trigonal potassium hexafluoroiridate(IV) (K2IrF6) (P-3m1), neutral F vacancy, 27-atom cell, μi = μi(pure element) by HSE06 (remark: doubtful: it includes the strain energy of another functional's geometry) -> defect formation energy 3.8 eV
hexagonal europium palladium phosphide EuPdP (P63/mmc), (11-20) surface, 4.1-Å-thick slab by r2SCAN -> near-EF spin polarization 52.83 %, largest local magnetic moment (spin contribution) 6.760 Bohr magnetons
rhombohedral calcium lanthanum rhodium sulfide CaLa2RhS6 (R-3) by SevenNet-0 (machine-learned potential) -> V/N 24 Å³/atom
In4SbSe3 (I4/mmm), neutral Se vacancy (site 1 of 2), 32-atom cell, from the pure elements by r2SCAN+SOC (remark: doubtful: it includes the strain energy of another functional's geometry) -> defect formation energy 1.9 eV